DFT results

Formula  Case  Method  Remark  Result
amorphous InGaZnO4 quenched at 3 K/ps  In atom (bonded to 5 O and 1 H; to 6 O without the defect; 2.27 Å from the defect) at an O vacancy holding two H (charge +2; as one H on metal and a hydroxyl; the missing O was bonded to 2 In and 1 Ga; nearest metals Ga at 1.9 Å, In at 2.0 Å, In at 2.3 Å, Ga at 3.3 Å and Zn at 3.6 Å)  r²SCAN  not checked against measurements; a learned potential made the glass; without the cell's charged background, about 0.2 eV higher per unit of positive charge; with the core hole its sign may differ  In 1s XPS binding energy shift (initial-state approximation) referenced to the mean of all In sites in the defect-free film 0.68 eV; change in the atom's initial-state In 1s binding energy on introducing the defect 0.70 eV
dissociative ionization of gaseous TeO(OH)2 by electron impact to give TeO(OH) + OH⁺ + 2 e⁻  -  B2GP-PLYP-D3(BJ)//ωB97X-D3(BJ)  not checked against measurements  thermodynamic threshold energy at 0 K 16.07 eV
gaseous Ir(CO)2⁺  singlet, cation of: dicarbonyliridium  ωB97X-D3(BJ)  a ground state's spin is unsure; the ion may have a lower form  Ir(center)–C(ligand) distance 1.836 angstrom; C–Ir–C interatomic angle 88 degrees
the aqueous cleavage of the Si-N bond of Si(NH2)2(OH)-NHSiH3 (a cluster model of silicon nitride) by H3PO4  3 further explicit waters, etchant at 1 mol/L, associative path  DLPNO-CCSD(T)/CBS//B3LYP-D4 plus ωB97M-V/SMD solvation  this method missed its lab check; the change with temperature is unreliable; probably overstates the barrier, as another protonated group would leave first; ωB97M-V's Si-N barriers are far below those from measured etch rates  decadic logarithm of the Eyring–Polanyi rate per bond in s⁻¹ at 80 °C with etchant at 1 mol dm⁻³ 3.6; decadic logarithm of the Eyring–Polanyi rate per bond in s⁻¹ at 160 °C with etchant at 1 mol dm⁻³ 5.1
amorphous mixed oxide of indium, gallium and zinc in the atomic proportions 1:3:2  Zn atom (bonded to 4 O; 2.56 Å from the defect) at interstitial H (charge -1; as a hydroxyl; nearest metals Zn at 2.6 Å, Ga at 2.6 Å, Ga at 2.7 Å, In at 3.3 Å and In at 3.3 Å)  r²SCAN  not checked against measurements; a learned potential made the glass; metals trap two of the electrons, and in HSE06 such forms are almost never as stable as charge +1; without the cell's charged background, about 0.2 eV higher per unit of positive charge; with the core hole its sign may differ  Zn 1s XPS binding energy shift (initial-state approximation) referenced to the mean of all Zn sites in the defect-free film 0.28 eV; change in the atom's initial-state Zn 1s binding energy on introducing the defect 0.25 eV
uncovered (0001) face of cobalt  Co atom (in C10H8Co; bonded to 10 C, and to Co of the surface) of reacted CoCp2 (split into C10H8Co (on Co) and 2 × H (on Co)), coverage = 1.19/nm2  r2SCAN ΔSCF on r2SCAN+rVV10 geometries  its lab check passed, but had no case like this; other products may be lower; less sure for a transition metal in a compound  XPS chemical shift of Co 2p3/2 from the substrate component 1.01 eV; initial-state component of the Co 2p3/2 binding energy shift with respect to the substrate line 0.53 eV; relaxation contribution to the Co 2p3/2 chemical shift with respect to the substrate peak 0.48 eV
I_N defect in a freestanding h-BN monolayer  -  rev-vdW-DF2  a lower bound, as the guest's own compounds aren't counted; not checked against measurements  E_form (neutral, B-rich, solid I reservoir) 3.33 eV; E_form (neutral, N-rich, solid I reservoir) 5.88 eV
initially bare bixbyite In2O3(111), after replacing 5.1 O per nm² by S  reaction O(surface) + 1/2 S2(g) → S(surface) + 1/2 O2(g), cell area 1.78 nm²  RPBE//r2SCAN+rVV10  not checked against measurements  mean differential reaction energy over the range from zero to this coverage 0.74 eV